DFT results

Calculations on F on the N site (F_{N}) in wurtzite gallium(III) nitride (P6_3mc) (net spin 0 μB at charge +2 and 1 μB at charge +1) with HSE06 (remark: one charge is never the lowest (negative U)) yield a (2+/+) level relative to the valence band maximum of 2.90 eV and a (2+/+) level's depth below the conduction band minimum of 0.31 eV.
With harmonic transition-state theory on RPBE//rev-vdW-DF2, we obtain for the reaction N2* → 2 N* on Si-terminated HfSi(210) (axes b < c < a) a log₁₀ of the forward rate constant k_f (s⁻¹) at 200 °C of -1.4, a log₁₀ of the forward rate constant k_f (s⁻¹) at 300 °C of 0.8, a log₁₀ of the forward rate constant k_f (s⁻¹) at 400 °C of 2.4, a log10 of the reverse rate coefficient in s⁻¹ per surface site at 300 °C, for unit coverages of the reacting species of -9.5 and a common logarithm of the reaction probability per molecule striking the surface from the gas at 300 °C of -11.4.
With HSE06-D3(BJ)//r²SCAN+rVV10, we obtain for pyridine adsorbed on amorphous Al2O3 with 7.2×10¹⁴ OH/cm² (1.11 nm² cell) (remark: not checked against measurements; includes a surface proton's move; one patch of a glass that a learned potential made; the slab has a lower form) an adsorption energy for molecular (undissociated) adsorption, negative if favourable of -1.47 eV.
With ωB97M(2)//PBE0-D3(BJ), we obtain for the gas-phase reaction Fe(hfac)2 → Fe(hfac) + hfac (hfac: hexafluoroacetylacetonato) (remark: not checked against measurements; a ground state's spin is unsure) a bond-breaking enthalpy at 298 K of 500.5 kJ mol⁻¹.
Calculations on an As dangling bond backed by one As atom, one Ga atom and one In atom near the Al2O3 interface with the As-terminated (001) face of In0.5Ga0.5As (1.3 Å into the In0.5Ga0.5As from interface 1, the upper As-terminated (001) face of In0.5Ga0.5As against Al2O3, total charge 0, reaction: As-H + H2O → As-OH + H2) with r²SCAN + transition-state theory with a kT/h prefactor (remark: one path at one site in one model; an end point may not be fully relaxed; more than one step, with one saddle converged; not checked against measurements) yield a log10 of the forward rate constant (s⁻¹) from the ZPE-corrected barrier at 125 °C of -5.3 and a log10 of the forward rate constant (s⁻¹) from the ZPE-corrected barrier at 400 °C of 2.4.
With rev-vdW-DF2, we obtain for Ir(cyclo[C(CHCH3)CHCHCHCH])(cod) adsorbed on Si-terminated IrSi(011) (axes b < a < c) (cod: 1,5-cyclooctadiene) (remark: some starts fell apart, so it may be short-lived) a closest Ir(ads)–Si(surf) contact of 2.40 Å, a minimum Ir-Ir bond length between adsorbate and surface of 2.89 Å, a closest C(ads)–Si(surf) contact of 1.92 Å, a closest C(ads)–Ir(surf) contact of 2.19 Å, a maximum C–C bond distance in the adsorbate of 1.55 Å and a maximum Ir–C bond distance in the adsorbate of 2.41 Å.
Calculations on a Cl atom (bonded to Si of the surface) of reacted SiMe3Cl (split into C3H9Si (on Ge) and Cl (on Si)) on bare Si0.5Ge0.5(100) slab with surface dimers buckled in a p(2 × 2) pattern (coverage 0.82 per nm²) with r²SCAN on r²SCAN+rVV10 geometries (remark: one random arrangement of the alloy; other products may be lower) yield an atoms-in-molecules (AIM) charge on Cl in the ground state of -0.77 e, a Bader charge of Cl with the core hole (hole charge included) of -0.04 e and a Bader electrons gained by the adsorbate upon core-hole creation (overestimates the charge transfer) of 0.17.
Calculations on the first transition state in the aqueous cleavage of the P-O bond of PO(OH)2-OPO(OH)2 (a cluster model of phosphosilicate glass) by HF with H3O⁺ (3 further explicit waters, etchant at 1 mol/L, its parts already together, associative path; at this point: P-F forms and 3 H transfers) with B3LYP-D4/C-PCM yield a P–O(leaving group) distance of 1.708 Å, a magnitude of the imaginary frequency ν‡ of 499 cm-1, a P-F distance (forming bond) of 1.824 Å and a ∠(incoming group···central atom–leaving group) of 170 degrees.
Calculations on the reaction Si-Si + HF → Si-F + H-Si of one molecule with one Si-Si bond in hydrogenated amorphous silicon carbide (SiC:H) with 42% H (modelled as Si40C44H60) (at one 2.47 Å bond picked for a low transition state, with the attacked Si bonded to 3 C and 1 Si, and the leaving Si to 3 C and 1 Si at angles of 101°, 110° and 119° to the bond) with rev-vdW-DF2 on r²SCAN+rVV10 geometries (remark: the same calculation in r2SCAN+rVV10 missed its lab check on reaction energies; the glass is a bond-switching model) yield an E(product) − E(empty glass) − E(free molecule) of -0.86 eV.
Calculations on SiFCH3* → SiCH3* + F* on Ru/Si-terminated RuSi(110) with the CsCl structure with RPBE//rev-vdW-DF2 (remark: no saddle, and the path may rise further) yield a barrier along the proposed path, relative to the adsorbed reactant of 0.66 eV.
With transition-state theory on r²SCAN+rVV10, we obtain for the reaction C-H* + RuO4 → C-(RuO4·H)* at a full inhibitor layer of butyltrihydroxysilane (bound by Si(nBu)(OH)3 → SiC4H11O3* + H*; 2.8 per nm²), less one molecule per cell, on model SiOCH: methylated a-SiO2, 2.8 Si-CH3 nm⁻², 1.4 OH nm⁻² (1.45 nm² cell, gas at 10 Pa) (remark: not checked against measurements; one patch of a glass that a learned potential made; the slab may have a lower form; with estimated vibrations) an Arrhenius activation energy referenced to the adsorbed state at 250 °C of 1.15 eV, a log10 of the prefactor of the reaction from the adsorbed state in s⁻¹ at 250 °C of 10.6, a log10 of the first-order rate constant for reaction of the adsorbed species, in s⁻¹, at 250 °C of -0.5, a log10 of the backward rate constant (s⁻¹) at 250 °C of -2.5 and a log10 of the fraction of impinging molecules that react at 250 °C of -9.0.
Calculations on the acid–base equilibrium [MoF(H2O)5]²⁺ ⇌ H⁺ + [MoF(OH)(H2O)4]⁺ in aqueous medium with PBE0-D3(BJ)/SMD//B3LYP-D4 with 12 explicit outer waters (remark: the same calculation in ωB97M-V/SMD missed its lab check; the method's mean absolute error on like measurements is 2.2 log units) yield a pKa (25 °C) of 5.0.
With r2SCAN, we obtain for interstitial hydrogen in amorphous indium zinc oxide (In:Zn = 2:1) (charge -1, as a hydroxyl whose O is bonded to Zn at 1.93 Å, Zn at 2.19 Å, In at 2.44 Å, with the next O 1.67 Å from H) (remark: a learned potential made the glass; this method's wavenumbers just missed their lab check) a ν_O-H (harmonic) of 3253 cm-1, a d_O-H of 0.986 Å and a q_Bader(H) of 0.60 e.
With LDA on r²SCAN+rVV10 geometries, we obtain for a free-standing ZrO2 slab (parent phase: polar orthorhombic Pca21, orientation: (001), cation layers: 12) (polar axis c, bare, faces named by its polarization as cut) (remark: not checked against measurements) a parent-crystal ΔE vs. bulk monoclinic (P21/c) of 40.1 meV per cation.
With HSE06 + transition-state theory with a kT/h prefactor, we obtain for an O vacancy near the interface of amorphous SiO2 on amorphous InGaZnO4 (1.6 Å into the amorphous SiO2 from interface 1, total charge +1, reaction: H in the O vacancy → the vacancy + H on a nearby anion) (remark: one path at one site in one model; may include a change elsewhere in the stack; not checked against measurements) a log10 of the forward rate constant (s⁻¹) from the ZPE-corrected barrier at 125 °C of -12.1, a log10 of the forward rate constant (s⁻¹) from the ZPE-corrected barrier at 400 °C of -1.6, a log10 of the backward rate constant in s⁻¹, including ZPE correction, at 125 °C of -14.6 and a log10 of the backward rate constant in s⁻¹, including ZPE correction, at 400 °C of -3.1.
With r²SCAN ΔSCF on r²SCAN+rVV10 geometries, we obtain for a C atom (in CH3In; bonded to 3 H and In) of reacted InMe3 (split into CH3In (on Ru) and 2 × CH3 (on Ru)) on O(2×2)/Ru(0001) surface with hcp-site O at 1/4 ML coverage (coverage 0.99 per nm²) (remark: not checked against measurements; other products may be lower) a C 1s CLS (ref.: C bonded to 3 H and In in InMe3 gas, WF of adsorbate-free surface added) of -0.37 eV, an initial-state part of the C 1s shift (relative to C bonded to 3 H and In in gaseous InMe3, after adding the adsorbate-free surface's work function) of 1.65 eV and a final-state (screening) part of the C 1s shift (relative to C bonded to 3 H and In in gaseous InMe3, after adding the adsorbate-free surface's work function) of -2.02 eV.
With rev-vdW-DF2, we obtain for HNMe2 adsorbed on bare Ir(111) (coverage 0.98 per nm², intact) (remark: the same calculation in r2SCAN+rVV10 missed its lab check) an E_ad (negative values indicate attraction to the surface) of -1.51 eV.
With r²SCAN+rVV10, we obtain for initially bare Cu(110), after adsorbing 16.7 N per nm² (0.72 nm² cell) (remark: a rebuilt layer, which a real surface needn't reach; the slab may be too thin) a mean Bader charge before modification of surface Cu bonded to 2 N of the added atoms of 0.00 e, a final-state mean Bader charge of surface copper bonded to 2 added N of 0.49 e, a mean d(Cu–Cu) of intact back bonds, pre-modification, surface Cu receiving 2 added N of 2.513 Å and a mean bond distance from surface Cu carrying 2 added N to its back-bonded Cu neighbors, intact bonds, after modification of 2.648 Å.
With r²SCAN+rVV10, we obtain for the band of the antisymmetric deformation of CH3 bonded to O (3 modes per cell) at the reacting site after the step Si-H* + Si(nPr)(OMe)3 → Si-Si(nPr)(OMe)2* + MeOH on Si(100)-(2×1):H with one H bonded to each Si of every dimer (1.2 nm² cell) (remark: the product may have lower forms) an intensity-weighted band center in the harmonic approximation of 1483 cm-1 and a harmonic freq. (deuterated, H → D) of 1069 cm-1.
With ωB97M-V/SMD//B3LYP-D4 with no outer waters, we obtain for the complexation equilibrium [Fe(CH3N5)(OH)(H2O)4]²⁺ + CH2N5⁻ ⇌ [Fe(CH3N5)2(OH)2(H2O)2]⁺ + H2O in water (ligand, in any protonation state: 5-aminotetrazolate) (remark: this method missed its lab check; the method's mean absolute error on like measurements is 8.1 log units) a lg K for complex formation at 25 °C of 8.6 and a standard molar Gibbs energy of reaction at 25 °C of -49.3 kJ mol⁻¹.
Calculations on the reaction H2* → 2 H* on Si-terminated tetragonal MoSi2(112) precovered with 12.1 Si per nm² (1.24 nm² cell) with rev-vdW-DF2 (remark: the surface itself rearranges; the layer rearranges into a lower form than its reference) yield a breaking H–H bond length in the transition state of 0.86 Å, an imaginary frequency of the transition state (magnitude, rigid slab) of 409 cm-1, a net Bader charge of the adsorbate at the transition state of -0.16 e and a ZPE(TS) − ZPE(reactant state) of 0.01 eV.
Calculations on an O atom (neighbours Zn at 1.92 Å (which has 4 O), Zn at 2.11 Å (5 O), In at 2.12 Å (6 O), In at 2.16 Å (6 O)) in reduced-density amorphous InGaZnO4 (ρ = 5.24 g cm⁻³) (defect-free, quenched sample 2, 1 eV broadening, energy scale calibrated to ZnO's measured peak) with LAK with a full core hole on r²SCAN geometries (remark: such values missed their lab check; a learned potential made the glass) yield an E_onset (O K-edge, σ = 0.25 Mb) of 531.74 eV, an E_centroid (O K-edge XAS, 528–548 eV) of 538.65 eV, a position of the 1st of 4 absorption peaks at the O K edge of 534.5 eV, an O K-edge absorption peak energy (2nd of 4 peaks) of 538.7 eV, an energy position of peak 3 of 4 in the O K-edge absorption spectrum of 541.5 eV and an oxygen K-edge absorption peak energy (4th of 4 peaks) of 546.3 eV.
Calculations on Mg in an interstitial position (Mg_{i}) in cristobalite-like germanium diselenide (I-42d) (in the growth that favours it most, with chemical potentials relative to the elements of -2.6 eV for Mg) with r²SCAN+rVV10 with HSE06 band edges (remark: a lower state may be missing; not checked against measurements) yield a ΔE_f(q = +2) with the Fermi energy at the VBM of -0.88 eV, a ΔE_f(q = 0) with the Fermi energy at the VBM of 1.86 eV and a defect formation energy at mid-gap of 1.50 eV.
Calculations on the reaction Al-N + HF → Al-F + H-N of one molecule with one Al-N bond in non-crystalline AlN (at one 2.04 Å bond picked for a low transition state, with the attacked Al bonded to 4 N, and the leaving N to 4 Al at angles of 87°, 114° and 116° to the bond) with PBE0-D3(BJ) on r²SCAN+rVV10 geometries (remark: a learned potential made the glass; the molecule falls apart with no barrier) yield a calculated Γ–Γ gap of the periodic cell in the product configuration of 4.35 eV.
Calculations on the gas-phase oxidative addition Ir(EtCp) + CH4 → IrH(EtCp)(CH3) with PW6B95-D3(BJ)//ωB97X-D3(BJ) (remark: the same calculation in ωB97M-V missed its lab check on activation energies; DFT didn't confirm the whole path; strong spin-orbit coupling is left out) yield an enthalpy of the transition state at 298 K relative to the separated reactants for step 2 of 2 on the triplet pathway of -58.2 kJ mol⁻¹.
With HSE06 on r²SCAN+rVV10 geometries, we obtain for monoclinic P21/c Hf0.5Zr0.5O2 with 9.38% cation-site Mn doping and 4.69% of O sites vacant for charge compensation (stress-free, one quasi-random Zr15Hf14Mn3O61 cell) (remark: not checked against measurements) an offset of the highest occupied level from that of the polar Pca2_1 phase, aligned at the anions of -0.16 eV and a ΔE_C relative to the polar Pca21 phase (aligned at the anions) of -0.05 eV.
With RPBE//r²SCAN+rVV10, we obtain for the ligand transfer F* + Hhfac → hfac* + HF, which hands hfac to the added Hf atom (originally bonded to 6 F) on HfF4 (100) with one HfF4 unit added (1.52 nm² cell) (remark: r2SCAN+rVV10 missed its lab check on barriers; a lower path may exist; the product has a lower form) an overall barrier including desorption (largest rise from any state to a later one) of 1.21 eV.
Calculations on beryllium-doped wurtzite ZnO (25% of cation sites) ((0001) film at 0% biaxial strain, one quasi-random Zn36Be12O48 cell) with r2SCAN (remark: not checked against measurements) yield a piezoelectric coupling coefficient k_t^2 of 4.4 %.
Calculations on the dissociation step *Ni(CH3)Cl → *NiCl + *CH3 on the (110) facet of NiAl terminated by both Al and Ni with r²SCAN+rVV10//rev-vdW-DF2 (remark: the same calculation in rev-vdW-DF2 missed its lab check) yield an activation barrier relative to the adsorbed reactant of 0.59 eV.
With PBEsol on rescaled r²SCAN geometries, we obtain for N trapped at a vacancy in W (Im-3m) (vacancies in equilibrium, under 1 bar each of NH3 and H2, if no compound forms) (remark: not checked against measurements) a log10 of the nitrogen solubility (atoms per host atom) at 100 °C of -37.3, a log10 of the nitrogen solubility (atoms per host atom) at 400 °C of -19.8 and a log10 of the nitrogen solubility (atoms per host atom) at 800 °C of -11.5.
Calculations on a Ga atom (bonded to 4 O; 3.30 Å from the defect) at an O vacancy holding two H (charge +2; as one H on metal and a hydroxyl; the missing O was bonded to 3 Ga; nearest metals Ga at 1.6 Å, Ga at 2.0 Å, Ga at 2.3 Å, Zn at 3.1 Å and Ga at 3.2 Å) in amorphous gallium-zinc oxide (2:1 Ga:Zn) with r2SCAN (remark: not checked against measurements; a learned potential made the glass; without the cell's charged background, about 0.2 eV higher per unit of positive charge; with the core hole its sign may differ) yield an initial-state chemical shift of the Ga 1s binding energy from its mean in the defect-free film of 0.26 eV and an initial-state chemical shift of the Ga 1s XPS binding energy from the same atom's defect-free value of 0.22 eV.
With rev-vdW-DF2//r²SCAN+rVV10, we obtain for the etch step *Ti + *OH + HF(g) → *Ti-F + H2O(g) (HF turning OH into H2O; once the site has reacted with 1 HF) on bare TiO2 anatase (101) (1.16 nm² cell) (remark: not checked against measurements; a better way to the gas may need less) a reaction energy of the product desorption step of 0.73 eV.